Within r2SCAN shifted to the HSE06 gap, CaBi2PdO6 (R3) is found to have a refractive index at 589 nm (across c) of 2.75 and a refractive index at 589 nm (along c) of 2.64.